Simulation summary

Task: estimate the EAM (force field) result for NiCu$_3$Al$_2$ [P$\bar{3}$m1, no. 164].
Answer: volume 13.4 Å³/atom